Relaxed structures from a DFT study of a Si dangling bond (backed by three O) near the interface of SiO2 on Si(110)

They can include metastable forms and reference structures, such as a clean host or a free molecule. Learned potentials proposed many of the starting structures, and made any amorphous part.

A reaction's end (ClH7O73Si152), relaxed in r2SCAN:
233
Lattice="10.8886 0 0 0 11.5491 0 -0.1241 0.8352 31.0585" pbc="T T T"
Si 1.53 4.096 0.535
Si 1.506 0.299 0.609
Si 7.94 2.147 0.619
Si 7.962 6.072 0.637
Si 2.894 6.023 0.721
Si 1.488 7.887 0.712
Si 2.751 9.867 0.719
Si 6.656 0.186 0.81
Si 2.91 2.187 0.751
Si 6.682 4.117 0.848
Si 8.099 9.898 0.82
Si 6.688 8.025 0.852
Si 9.513 2.186 2.43
Si 0.037 4.102 2.431
Si 9.529 6.03 2.444
Si 0.021 0.283 2.491
Si 0.007 7.947 2.558
Si 9.55 9.894 2.646
Si 5.372 0.238 2.748
Si 4.099 6.023 2.725
Si 4.015 9.878 2.703
Si 4.061 2.19 2.776
Si 5.417 4.097 2.786
Si 5.398 7.984 2.78
Si 8.199 2.181 4.449
Si 1.302 0.27 4.504
Si 1.298 4.113 4.469
Si 8.199 6.029 4.454
Si 1.31 7.952 4.536
Si 6.828 0.261 4.573
Si 2.649 2.191 4.61
Si 6.851 4.104 4.6
Si 2.664 6.03 4.566
Si 6.841 7.958 4.603
Si 2.646 9.887 4.581
Si 8.189 9.889 4.572
Si 9.51 2.183 6.417
Si 10.859 4.113 6.421
Si 9.506 6.037 6.424
Si -0.024 0.263 6.453
Si 5.431 0.266 6.473
Si 4.064 2.192 6.489
Si 5.441 4.11 6.488
Si 4.066 6.03 6.467
Si -0.025 7.956 6.473
Si 5.431 7.957 6.491
Si 4.063 9.887 6.47
Si 9.516 9.886 6.5
Si 8.14 2.188 8.347
Si 1.351 0.262 8.374
Si 6.778 0.263 8.398
Si 2.707 2.191 8.403
Si 1.343 4.113 8.351
Si 6.782 4.112 8.41
Si 2.711 6.034 8.391
Si 8.137 6.04 8.354
Si 1.352 7.959 8.39
Si 6.775 7.961 8.42
Si 2.712 9.885 8.403
Si 8.136 9.886 8.405
Si 4.058 2.189 10.328
Si 9.506 2.186 10.267
Si -0.027 4.117 10.272
Si 5.42 4.114 10.331
Si 4.062 6.039 10.32
Si 9.504 6.043 10.273
Si -0.014 7.962 10.315
Si 5.422 7.964 10.35
Si 4.06 9.886 10.339
Si 9.511 9.883 10.314
Si -0.021 11.81 10.295
Si 5.418 11.812 10.32
Si 2.678 2.189 12.233
Si 8.141 2.186 12.19
Si 1.329 4.123 12.201
Si 6.787 4.117 12.242
Si 2.697 6.043 12.235
Si 8.146 6.045 12.2
Si 8.159 9.885 12.239
Si 1.329 11.805 12.23
Si 6.79 11.801 12.228
Si 1.335 7.966 12.257
Si 6.785 7.974 12.277
Si 2.697 9.889 12.266
Si 4.068 2.175 14.126
Si 9.521 2.185 14.088
Si -0.028 4.118 14.121
Si 4.078 6.059 14.145
Si 9.497 6.053 14.119
Si 5.415 11.812 14.139
Si 5.41 4.105 14.158
Si -0.021 7.966 14.194
Si 5.412 7.984 14.209
Si 4.035 9.894 14.218
Si 9.495 9.88 14.179
Si -0.027 11.806 14.157
Si 8.203 2.19 16.011
Si 1.458 4.102 15.951
Si 8.065 6.047 15.981
Si 6.778 11.846 16.047
Si 2.768 2.161 16.067
Si 6.781 4.086 16.066
Si 2.719 6.059 16.05
Si 8.065 9.891 16.059
Si 1.323 11.844 16.092
Si 1.298 7.96 16.162
Si 6.688 7.976 16.198
Si 2.665 9.893 16.17
Si 0.16 4.182 17.84
Si 9.495 5.935 17.796
Si 9.625 2.317 17.904
Si 4.114 2.18 18.014
Si 5.461 4.102 18.033
Si 4.028 5.969 18.001
Si 10.675 7.955 18.009
Si 9.404 9.955 17.959
Si -0.063 11.809 18.011
Si 5.452 11.799 17.988
Si 5.266 7.942 18.174
Si 3.983 9.981 18.155
O 8.573 2.748 19.105
O 8.573 5.512 19.107
H 3.209 2.177 19.203
O 0.975 4.318 19.282
O 6.428 11.722 19.312
O 6.37 4.121 19.422
O 3.101 5.886 19.36
O 8.542 10.116 19.366
O 0.836 11.583 19.372
O 3.13 10.312 19.542
O 6.077 7.717 19.61
Si 7.965 4.129 19.7
Si 1.88 5.284 20.223
Si 0.287 7.903 20.293
Si 1.751 10.656 20.336
Si 7.435 10.886 20.254
O 1.085 9.243 20.744
O 1.024 6.534 20.792
H 9.851 7.949 20.936
Si 6.08 8.248 21.134
O 6.667 9.757 21.122
O 8.38 4.108 21.24
O 8.081 11.962 21.275
O 2.427 4.418 21.462
O 1.892 11.484 21.704
O 4.588 8.317 21.779
O 6.916 7.257 22.123
O 4.902 3.965 22.328
O 3.106 2.036 22.467
Si 3.318 3.64 22.54
Si 8.73 4.686 22.687
O 9.163 6.252 22.727
Si 7.736 0.911 22.773
O 6.614 2.069 22.822
Si 1.968 0.977 22.93
O 0.67 1.864 23.291
O 9.964 3.889 23.322
Si 8.069 7.312 23.28
Si 6.067 3.492 23.358
Si 4.419 8.418 23.39
O 9.048 1.425 23.518
O 7.333 4.488 23.502
O 8.399 8.891 23.475
O 7.189 11.219 23.608
O 3.149 9.319 23.775
Si 10.216 2.425 23.954
O 4.139 6.927 23.988
O 5.79 9.036 24.01
O 2.926 4.078 24.061
Si 7.227 9.756 24.224
O 2.236 11.693 24.288
H 0.347 8.842 24.722
O 0.663 9.747 24.749
O 5.376 3.451 24.837
O 7.838 6.85 24.837
Si 2.22 10.16 24.805
Cl 4.726 12.152 24.836
H 5.877 1.02 25.209
Si 3.89 3.872 25.355
Si 3.614 6.757 25.514
O 10.169 2.578 25.576
O 2.003 6.997 25.587
O 7.532 9.883 25.809
O 10.301 7.163 25.936
O 9.072 4.898 26.147
O 3.982 5.304 26.107
Si 8.812 6.492 26.084
O 3.244 2.779 26.339
O 2.832 10.033 26.315
O 4.37 7.9 26.356
H 6.882 12.193 26.628
Si 0.836 7.009 26.706
Si 9.481 3.455 26.753
Si 6.797 10.769 26.956
Si 4.03 9.29 27.113
O 5.295 10.266 27.155
O 8.142 2.796 27.399
O 8.123 7.057 27.428
O 1.372 1.294 27.576
O 0.936 5.688 27.602
Si 2.647 2.276 27.74
O 1.097 8.234 27.709
O 10.47 3.585 28.031
O 7.52 10.605 28.388
O 9.873 11.925 28.36
O 9.78 9.321 28.545
O 3.753 1.463 28.604
O 2.166 3.583 28.575
Si 0.807 4.454 28.618
O 7.374 4.951 28.694
O 3.785 8.835 28.656
Si 0.556 12.076 28.743
O 5.937 2.827 28.84
Si 7.457 3.353 28.762
Si 7.404 6.551 28.778
O 5.891 7.132 28.859
Si 0.461 9.124 28.874
O 1.173 10.581 28.911
Si 9.006 10.678 28.956
Si 4.74 7.967 29.644
Si 4.818 2.031 29.68
O 8.31 2.914 30.082
O 0.569 4.921 30.149
O 8.284 6.976 30.085
O 0.671 1.286 30.173
O 0.582 8.46 30.335
O 5.555 0.864 30.524
O 3.78 6.951 30.466
O 5.5 8.979 30.649
H 3.564 10.7 30.632
O 8.972 10.804 30.563
O 4.022 2.998 30.705
H 5.597 5.008 30.776

A reaction's end (ClH7O73Si152), relaxed in r2SCAN:
233
Lattice="10.8886 0 0 0 11.5491 0 -0.1241 0.8352 31.0585" pbc="T T T"
Si 1.511 4.074 0.556
Si 7.954 6.091 0.64
Si 1.454 7.889 0.639
Si 1.543 0.315 0.656
Si 7.938 2.147 0.654
Si 2.849 6.011 0.736
Si 2.744 9.857 0.715
Si 6.622 0.208 0.837
Si 2.926 2.205 0.805
Si 8.049 9.915 0.808
Si 6.689 4.126 0.854
Si 6.658 8.026 0.854
Si 0.016 4.102 2.442
Si 9.519 6.037 2.446
Si 0.013 0.281 2.5
Si 9.504 2.183 2.456
Si 0 7.951 2.524
Si 9.534 9.893 2.617
Si 4.065 6.033 2.737
Si 3.995 9.877 2.709
Si 5.349 0.242 2.772
Si 4.073 2.211 2.815
Si 5.415 4.123 2.791
Si 5.376 7.987 2.786
Si 1.293 0.272 4.513
Si 8.184 2.184 4.463
Si 1.283 4.117 4.478
Si 8.194 6.038 4.459
Si 1.293 7.957 4.52
Si 6.82 0.259 4.583
Si 2.635 2.199 4.625
Si 6.845 4.117 4.606
Si 2.646 6.035 4.582
Si 6.83 7.962 4.602
Si 2.633 9.888 4.588
Si 8.184 9.889 4.56
Si 9.498 2.186 6.427
Si 10.847 4.117 6.429
Si 9.499 6.044 6.429
Si 5.422 0.266 6.481
Si 10.855 0.267 6.461
Si 4.057 2.195 6.498
Si 5.432 4.115 6.492
Si 4.056 6.035 6.473
Si 5.424 7.961 6.493
Si 10.856 7.961 6.467
Si 4.054 9.888 6.475
Si 9.507 9.889 6.494
Si 1.345 0.265 8.381
Si 6.771 0.265 8.405
Si 2.701 2.193 8.411
Si 8.132 2.189 8.356
Si 1.336 4.115 8.355
Si 6.775 4.115 8.413
Si 2.704 6.038 8.394
Si 8.13 6.044 8.358
Si 1.345 7.962 8.386
Si 6.769 7.965 8.422
Si 2.706 9.888 8.408
Si 8.131 9.889 8.402
Si 4.054 2.191 10.333
Si 9.502 2.187 10.274
Si -0.031 4.118 10.276
Si 5.416 4.116 10.333
Si 4.058 6.041 10.319
Si 9.5 6.045 10.275
Si -0.018 7.965 10.312
Si 4.055 9.888 10.344
Si 9.508 9.886 10.31
Si -0.024 11.812 10.303
Si 5.413 11.813 10.326
Si 5.417 7.967 10.351
Si 2.676 2.19 12.238
Si 8.14 2.185 12.198
Si 1.327 4.123 12.204
Si 6.787 4.117 12.243
Si 2.694 6.045 12.231
Si 8.144 6.047 12.203
Si 8.157 9.888 12.235
Si 1.327 11.807 12.24
Si 6.787 11.802 12.233
Si 1.332 7.968 12.255
Si 6.785 7.976 12.275
Si 2.694 9.891 12.273
Si 4.068 2.175 14.13
Si 9.517 2.182 14.099
Si -0.031 4.115 14.123
Si 4.083 6.06 14.132
Si 9.497 6.052 14.121
Si 5.415 11.812 14.146
Si 5.41 4.104 14.156
Si -0.023 7.968 14.192
Si 5.414 7.988 14.207
Si 4.034 9.896 14.224
Si 9.497 9.884 14.171
Si -0.024 11.808 14.172
Si 1.459 4.098 15.948
Si 8.2 2.188 16.026
Si 8.065 6.046 15.982
Si 2.717 6.057 16.026
Si 2.771 2.158 16.073
Si 6.779 4.087 16.066
Si 8.075 9.899 16.053
Si 1.326 11.841 16.114
Si 6.773 11.843 16.06
Si 1.304 7.959 16.154
Si 6.701 7.984 16.189
Si 2.671 9.891 16.182
Si 0.161 4.183 17.837
Si 9.496 5.934 17.795
Si 9.627 2.317 17.92
Si 9.421 9.954 17.95
Si 4.115 2.178 18.022
Si 5.451 4.107 18.027
Si 4.025 5.983 17.966
Si 10.682 7.953 17.999
Si -0.047 11.813 18.049
Si 5.448 11.789 18.007
Si 5.285 7.934 18.157
Si 3.981 9.965 18.177
O 8.575 2.755 19.117
O 8.585 5.514 19.114
H 3.205 2.181 19.208
O 0.985 4.327 19.274
O 3.066 5.961 19.304
O 8.541 10.08 19.345
O 6.433 11.704 19.325
O 6.367 4.135 19.409
O 0.846 11.594 19.422
O 6.108 7.661 19.579
O 3.112 10.265 19.564
Si 7.959 4.138 19.702
Si 1.884 5.32 20.19
Si 7.443 10.845 20.246
Si 0.26 7.901 20.287
Si 1.748 10.639 20.375
O 1.008 6.54 20.788
O 1.032 9.245 20.779
H 9.817 7.922 20.921
Si 6.133 8.176 21.106
O 6.674 9.701 21.093
O 8.335 4.12 21.248
O 8.111 11.896 21.276
O 2.497 4.48 21.411
O 4.654 8.202 21.782
O 1.923 11.417 21.775
O 7.014 7.2 22.072
O 3.096 2.068 22.331
O 4.955 3.954 22.298
Si 3.36 3.66 22.47
Si 8.761 4.596 22.711
Si 7.719 0.83 22.772
O 6.6 1.989 22.776
O 9.213 6.156 22.804
Si 2.093 0.964 22.952
O 10.01 3.73 23.229
Si 6.09 3.412 23.337
Si 8.117 7.256 23.277
O 0.721 1.67 23.447
Si 4.484 8.316 23.39
O 9.042 1.307 23.537
O 8.46 8.844 23.458
O 7.081 11.124 23.526
O 7.386 4.36 23.557
O 3.293 9.316 23.767
Si 10.227 2.304 23.967
O 2.92 4.03 23.993
O 4.099 6.849 23.978
O 5.864 8.881 24.037
H 0.562 9.456 24.063
Si 7.261 9.692 24.191
O 2.71 11.782 24.262
O 5.336 3.327 24.774
O 7.794 6.827 24.824
Si 2.515 10.27 24.816
O 0.955 9.833 24.854
Si 3.871 3.784 25.291
Si 3.532 6.652 25.49
O 10.13 2.567 25.569
O 1.932 6.906 25.556
H 10.142 11.053 25.695
O 7.585 9.899 25.761
O 10.229 7.17 25.927
H 9.78 11.646 25.952
Cl 6.044 0.894 26.121
O 9.03 4.887 26.135
O 3.932 5.2 26.067
Si 8.764 6.481 26.081
O 3.259 2.652 26.247
O 3.089 10.122 26.331
O 4.273 7.763 26.373
Si 0.773 7.08 26.671
Si 9.475 3.46 26.751
Si 6.733 10.709 26.871
Si 4.069 9.142 27.171
O 5.495 9.835 27.337
O 8.172 2.791 27.45
O 8.063 7.057 27.419
O 1.392 1.343 27.582
O 1.045 8.38 27.584
Si 2.671 2.316 27.703
O 0.866 5.851 27.705
O 10.516 3.63 27.979
O 7.576 10.993 28.198
O 2.218 3.696 28.429
O 9.74 9.477 28.484
O 9.92 12.096 28.452
O 3.759 1.534 28.613
Si 0.829 4.516 28.588
O 7.461 4.951 28.75
O 3.702 8.712 28.693
Si 7.492 3.351 28.809
Si 7.398 6.548 28.794
Si 0.42 9.21 28.806
Si 0.608 12.158 28.782
O 5.954 2.887 28.903
O 5.861 7.059 28.889
O 1.175 10.643 28.915
Si 8.994 10.85 28.906
Si 4.813 2.087 29.703
Si 4.714 7.895 29.676
O 8.334 2.89 30.128
O 8.271 7.034 30.086
O 0.775 1.367 30.201
O 0.595 4.859 30.153
O 0.548 8.496 30.252
O 3.789 6.875 30.525
O 8.852 10.854 30.509
O 5.521 0.903 30.55
O 5.475 8.948 30.64
H 3.568 10.715 30.636
O 4 3.047 30.72
H 5.608 4.998 30.781

A reaction's end (ClH7O73Si152), relaxed in r2SCAN:
233
Lattice="10.8886 0 0 0 11.5491 0 -0.1241 0.8352 31.0585" pbc="T T T"
Si 7.913 2.166 0.637
Si 1.508 4.106 0.555
Si 7.941 6.094 0.631
Si 1.5 0.335 0.654
Si 2.851 6.056 0.684
Si 1.426 7.91 0.673
Si 2.713 9.881 0.716
Si 2.904 2.219 0.79
Si 8.026 9.932 0.841
Si 6.603 0.225 0.851
Si 6.661 4.142 0.851
Si 6.651 8.038 0.852
Si 9.49 2.208 2.442
Si 0.014 4.125 2.447
Si 9.502 6.05 2.447
Si -0.002 0.305 2.514
Si 10.869 7.966 2.552
Si 9.525 9.914 2.634
Si 4.054 6.045 2.704
Si 3.98 9.891 2.703
Si 5.328 0.261 2.781
Si 4.045 2.222 2.809
Si 5.394 4.131 2.791
Si 5.363 7.997 2.779
Si 1.282 0.287 4.521
Si 8.173 2.202 4.458
Si 1.271 4.134 4.485
Si 8.179 6.05 4.46
Si 1.284 7.969 4.534
Si 6.807 0.276 4.586
Si 2.621 2.215 4.63
Si 6.828 4.129 4.605
Si 2.639 6.048 4.563
Si 6.816 7.975 4.599
Si 2.622 9.902 4.588
Si 8.169 9.904 4.569
Si 9.488 2.2 6.426
Si 10.837 4.13 6.435
Si 9.486 6.055 6.432
Si 5.413 0.28 6.486
Si 10.844 0.279 6.467
Si 4.047 2.208 6.501
Si 5.422 4.127 6.495
Si 4.047 6.046 6.463
Si 5.414 7.973 6.492
Si 10.845 7.972 6.478
Si 4.045 9.901 6.475
Si 9.496 9.9 6.5
Si 1.337 0.275 8.385
Si 6.763 0.275 8.409
Si 2.693 2.203 8.416
Si 8.125 2.2 8.359
Si 1.328 4.125 8.361
Si 6.767 4.126 8.416
Si 2.696 6.047 8.391
Si 8.122 6.054 8.364
Si 1.338 7.972 8.393
Si 6.76 7.974 8.421
Si 2.698 9.898 8.41
Si 8.122 9.898 8.409
Si 4.048 2.199 10.338
Si 9.496 2.195 10.278
Si -0.037 4.126 10.284
Si 5.41 4.124 10.338
Si 4.051 6.048 10.32
Si 9.494 6.053 10.282
Si -0.024 7.972 10.322
Si 5.411 7.974 10.35
Si 4.05 9.896 10.346
Si 9.502 9.893 10.316
Si -0.03 11.82 10.307
Si 5.408 11.821 10.332
Si 2.674 2.196 12.244
Si 8.137 2.191 12.205
Si 1.322 4.128 12.212
Si 6.783 4.123 12.248
Si 2.69 6.048 12.236
Si 8.142 6.051 12.212
Si 8.154 9.893 12.242
Si 1.324 11.813 12.242
Si 6.784 11.808 12.239
Si 1.329 7.973 12.264
Si 6.781 7.98 12.271
Si 2.691 9.897 12.277
Si 4.067 2.179 14.136
Si 9.516 2.186 14.108
Si -0.03 4.118 14.136
Si 4.077 6.061 14.14
Si 9.497 6.054 14.132
Si 5.41 4.109 14.164
Si -0.024 7.971 14.202
Si 5.41 7.988 14.197
Si 4.034 9.899 14.226
Si 9.495 9.886 14.179
Si -0.024 11.81 14.174
Si 5.414 11.816 14.153
Si 8.204 2.189 16.039
Si 1.458 4.101 15.966
Si 8.074 6.045 16
Si 2.719 6.059 16.044
Si 2.771 2.16 16.08
Si 6.783 4.087 16.073
Si 8.069 9.897 16.058
Si 1.329 11.841 16.112
Si 6.772 11.845 16.068
Si 1.304 7.961 16.166
Si 6.7 7.978 16.171
Si 2.677 9.89 16.187
Si 9.503 5.933 17.824
Si 9.633 2.319 17.937
Si 0.173 4.183 17.865
Si 4.116 2.174 18.029
Si 5.458 4.1 18.033
Si 4.035 5.975 17.985
Si 10.686 7.96 18.017
Si 9.412 9.953 17.956
Si -0.052 11.806 18.036
Si 5.45 11.788 18.018
Si 5.305 7.925 18.141
Si 3.994 9.954 18.18
O 8.588 2.748 19.144
O 8.598 5.503 19.142
H 3.207 2.18 19.215
O 1 4.323 19.302
O 3.094 5.935 19.334
O 6.443 11.716 19.332
O 6.374 4.126 19.414
O 8.55 10.096 19.361
O 0.842 11.559 19.401
O 6.204 7.66 19.517
O 3.11 10.234 19.563
Si 7.962 4.128 19.728
Si 1.904 5.311 20.223
Si 0.277 7.902 20.305
Si 7.437 10.846 20.258
Si 1.752 10.632 20.368
O 1.033 6.546 20.801
O 1.045 9.244 20.831
H 9.834 7.917 20.938
Si 6.212 8.136 21.057
O 6.656 9.694 21.081
O 8.31 4.107 21.279
O 8.086 11.873 21.321
O 2.499 4.482 21.463
O 4.735 8.053 21.726
O 1.931 11.455 21.737
O 7.157 7.199 21.991
O 3.099 2.078 22.405
O 4.954 3.964 22.371
Si 3.359 3.671 22.538
Si 8.751 4.588 22.738
Si 7.686 0.81 22.812
O 6.552 1.953 22.803
O 9.257 6.131 22.815
Si 2.053 0.972 22.948
O 10.007 3.739 23.258
Si 8.195 7.276 23.255
Si 4.589 8.274 23.325
H 0.937 9.217 23.336
O 0.683 1.7 23.395
Si 6.085 3.38 23.392
O 8.551 8.861 23.45
O 8.991 1.348 23.557
O 7.385 4.329 23.598
O 3.59 9.478 23.623
O 7.079 11.111 23.615
O 6.013 8.731 23.94
Si 10.206 2.307 23.974
O 4.068 6.884 23.982
O 2.94 4.053 24.065
Si 7.322 9.645 24.207
O 1.095 9.419 24.263
O 2.563 11.73 24.263
Si 2.501 10.148 24.61
O 5.341 3.239 24.837
O 7.859 6.843 24.804
Si 3.903 3.792 25.354
Si 3.635 6.695 25.538
O 10.119 2.555 25.588
Cl 10.345 10.985 25.636
O 2.041 6.922 25.697
O 7.516 9.799 25.8
O 10.291 7.144 25.929
O 9.038 4.889 26.124
O 4.062 5.232 26.084
Si 8.81 6.49 26.069
O 2.834 9.917 26.182
H 6.746 12.205 26.232
O 3.235 2.697 26.322
O 4.439 7.844 26.337
H 9.827 11.941 26.319
Si 0.808 7.07 26.724
Si 9.453 3.468 26.753
Si 6.747 10.848 26.778
Si 4.056 9.261 27.026
O 5.239 10.337 26.964
O 8.129 2.796 27.42
O 8.107 7.046 27.414
O 1.324 1.351 27.628
O 0.856 5.822 27.738
O 1.004 8.359 27.668
Si 2.618 2.308 27.753
O 10.466 3.624 28.007
O 7.456 10.858 28.235
O 9.819 12.067 28.446
O 2.165 3.67 28.512
O 9.668 9.44 28.541
O 3.705 1.501 28.646
Si 0.78 4.502 28.63
O 3.827 8.877 28.588
O 7.364 4.954 28.709
Si 7.436 3.355 28.778
Si 7.395 6.555 28.771
Si 0.512 12.154 28.807
O 5.913 2.837 28.856
O 5.882 7.136 28.858
Si 0.35 9.204 28.856
Si 8.895 10.806 28.925
O 1.089 10.647 28.954
Si 4.729 7.993 29.614
Si 4.785 2.065 29.706
O 8.283 2.915 30.102
O 8.269 6.993 30.08
O 0.655 1.363 30.229
O 0.53 4.864 30.188
O 0.485 8.509 30.31
O 3.733 7.003 30.426
O 8.801 10.879 30.527
O 5.506 0.898 30.563
O 5.484 9 30.631
H 3.527 10.721 30.628
O 3.998 3.048 30.723
H 5.573 5.034 30.782

A reaction's end (ClH7O73Si152), relaxed in r2SCAN:
233
Lattice="10.8886 0 0 0 11.5491 0 -0.1241 0.8352 31.0585" pbc="T T T"
Si 1.502 0.337 0.643
Si 1.527 4.127 0.556
Si 7.945 2.194 0.673
Si 2.894 6.055 0.72
Si 7.966 6.139 0.653
Si 1.481 7.914 0.697
Si 2.741 9.899 0.726
Si 6.645 0.239 0.831
Si 2.908 2.224 0.78
Si 8.073 9.943 0.819
Si 6.692 4.173 0.861
Si 6.668 8.071 0.878
Si 0.032 4.141 2.45
Si 0.017 0.317 2.517
Si 9.514 2.223 2.469
Si 9.526 6.069 2.461
Si 0.007 7.982 2.556
Si 9.546 9.927 2.633
Si 4.087 6.056 2.732
Si 4 9.912 2.715
Si 5.357 0.272 2.763
Si 4.061 2.23 2.798
Si 5.419 4.14 2.796
Si 5.38 8.018 2.799
Si 1.298 0.3 4.524
Si 8.19 2.211 4.474
Si 1.291 4.144 4.486
Si 8.193 6.061 4.467
Si 1.302 7.983 4.54
Si 6.821 0.288 4.582
Si 2.642 2.224 4.626
Si 6.845 4.137 4.614
Si 2.655 6.061 4.574
Si 6.834 7.989 4.612
Si 2.638 9.917 4.595
Si 8.185 9.917 4.567
Si 9.502 2.208 6.436
Si 10.85 4.138 6.434
Si 9.499 6.064 6.437
Si 5.424 0.288 6.483
Si 10.856 0.288 6.468
Si 4.059 2.216 6.501
Si 5.433 4.136 6.498
Si 4.059 6.056 6.472
Si 5.425 7.982 6.5
Si 10.856 7.982 6.478
Si 4.057 9.91 6.481
Si 9.508 9.911 6.5
Si 1.345 0.281 8.385
Si 6.77 0.281 8.408
Si 2.7 2.209 8.413
Si 8.131 2.207 8.362
Si 1.335 4.132 8.36
Si 6.774 4.132 8.418
Si 2.702 6.054 8.393
Si 8.13 6.06 8.365
Si 1.344 7.978 8.395
Si 6.768 7.981 8.427
Si 2.705 9.904 8.412
Si 8.129 9.905 8.406
Si 4.05 2.202 10.335
Si 9.498 2.199 10.279
Si -0.035 4.13 10.279
Si 5.411 4.128 10.335
Si 4.054 6.053 10.32
Si 9.496 6.057 10.284
Si -0.023 7.976 10.319
Si 4.052 9.899 10.347
Si 9.504 9.898 10.314
Si -0.029 11.823 10.303
Si 5.409 11.825 10.328
Si 5.413 7.978 10.353
Si 2.669 2.196 12.238
Si 8.132 2.192 12.2
Si 1.32 4.13 12.207
Si 6.78 4.125 12.243
Si 2.686 6.051 12.23
Si 8.138 6.053 12.211
Si 8.149 9.894 12.237
Si 1.321 11.814 12.237
Si 6.78 11.809 12.236
Si 1.325 7.975 12.261
Si 6.778 7.982 12.277
Si 2.688 9.897 12.273
Si 4.058 2.176 14.13
Si 9.509 2.185 14.099
Si -0.04 4.117 14.125
Si 4.071 6.062 14.132
Si 9.488 6.053 14.133
Si 5.406 11.814 14.149
Si 5.398 4.107 14.152
Si -0.033 7.97 14.196
Si 5.403 7.988 14.204
Si 4.025 9.897 14.224
Si 9.488 9.885 14.173
Si -0.034 11.809 14.163
Si 8.19 2.189 16.024
Si 1.445 4.095 15.951
Si 8.052 6.041 15.996
Si 2.7 6.055 16.024
Si 2.758 2.154 16.071
Si 6.765 4.083 16.058
Si 8.062 9.895 16.052
Si 1.315 11.837 16.1
Si 6.767 11.843 16.06
Si 1.287 7.956 16.161
Si 6.689 7.979 16.183
Si 2.658 9.886 16.178
Si 0.147 4.176 17.841
Si 9.477 5.921 17.817
Si 9.613 2.31 17.92
Si 9.405 9.944 17.949
Si 4.102 2.166 18.018
Si 5.433 4.096 18.012
Si 4.011 5.974 17.961
Si 10.663 7.941 18.008
Si -0.066 11.804 18.023
Si 5.443 11.782 18.006
Si 5.273 7.923 18.146
Si 3.978 9.959 18.164
O 8.567 2.737 19.127
O 8.588 5.488 19.15
H 3.196 2.173 19.206
O 0.972 4.321 19.276
O 3.06 5.945 19.303
O 8.535 10.083 19.349
O 6.417 11.688 19.333
O 6.351 4.122 19.391
O 0.84 11.583 19.382
O 3.114 10.269 19.549
O 6.104 7.639 19.563
Si 7.935 4.112 19.714
Si 1.876 5.311 20.191
Si 0.259 7.898 20.295
Si 1.741 10.64 20.345
Si 7.428 10.83 20.254
O 1.008 6.536 20.791
O 1.042 9.243 20.753
H 9.822 7.923 20.942
Si 6.114 8.148 21.092
O 6.665 9.669 21.087
O 8.247 4.067 21.274
O 8.082 11.88 21.295
O 2.485 4.462 21.408
O 4.625 8.183 21.745
O 1.91 11.455 21.717
O 6.971 7.155 22.068
O 4.933 3.935 22.328
O 3.074 2.069 22.399
Si 3.333 3.663 22.496
Si 8.696 4.549 22.728
Si 7.695 0.798 22.797
O 6.581 1.963 22.813
O 9.174 6.104 22.776
Si 2.041 0.949 22.939
O 9.941 3.685 23.248
Si 8.101 7.221 23.248
O 0.683 1.672 23.438
Si 6.047 3.374 23.378
Si 4.443 8.301 23.35
O 8.43 8.812 23.387
O 7.037 11.087 23.527
O 9.018 1.245 23.58
O 7.336 4.335 23.608
O 3.201 9.244 23.717
Si 10.188 2.267 23.99
O 2.893 4.09 24.004
O 4.114 6.834 23.968
O 5.819 8.873 24.001
Si 7.24 9.641 24.15
O 2.612 11.706 24.23
O 0.768 9.957 24.622
H 0.358 9.091 24.655
Si 2.363 10.186 24.734
O 5.261 3.254 24.802
O 7.848 6.833 24.826
Si 3.824 3.815 25.308
Si 3.599 6.68 25.499
O 10.114 2.539 25.594
O 1.998 6.968 25.589
O 7.626 9.78 25.72
H 3.966 0.701 25.817
O 10.303 7.223 25.933
Cl 6.752 1.02 26.14
O 9.146 4.93 26.133
O 3.984 5.228 26.076
Si 8.832 6.515 26.078
O 3.094 2.784 26.286
O 2.883 9.941 26.256
O 4.379 7.78 26.368
H 4.232 12.038 26.464
Si 0.835 7.061 26.707
Si 9.518 3.488 26.765
Si 6.836 10.682 26.806
O 5.365 10.123 27.011
Si 4.066 9.198 27.067
O 8.135 7.078 27.422
O 8.195 2.921 27.492
O 1.379 1.334 27.64
O 0.922 5.785 27.667
O 1.099 8.32 27.672
Si 2.641 2.331 27.755
O 10.555 3.609 28.002
O 7.535 10.675 28.25
O 9.871 11.983 28.374
O 9.774 9.374 28.526
O 3.797 1.567 28.596
O 2.213 3.664 28.582
Si 0.838 4.51 28.634
O 3.818 8.857 28.635
Si 7.505 3.438 28.849
O 7.443 5.034 28.812
Si 7.442 6.63 28.806
Si 0.546 12.123 28.788
O 5.975 2.941 28.921
O 5.92 7.185 28.875
Si 0.454 9.172 28.864
O 1.162 10.628 28.946
Si 8.984 10.729 28.913
Si 4.839 2.116 29.702
Si 4.752 8.001 29.653
O 8.306 7.108 30.106
O 0.643 1.327 30.22
O 8.358 2.959 30.153
O 0.568 4.937 30.171
O 0.579 8.483 30.316
O 5.561 0.927 30.532
O 3.784 6.986 30.465
O 8.875 10.835 30.515
H 3.558 10.751 30.641
O 4.019 3.05 30.737
O 5.489 9.023 30.665
H 5.597 5.05 30.799
